First-principles data

HF-mediated Si–N bond cleavage in the SiF3-N(SiH3)2 cluster model of SiN_x in water (2 further explicit waters, etchant at 1 mol/L, associative path) was studied in ωB97M-V/SMD//B3LYP-D4 (remark: this method missed its lab check; no saddle was found, so a constrained structure stands in for it), where its electronic energy of TS4 (Si–N bond cleavage) relative to the separated reactants equals -65.7 kJ mol⁻¹.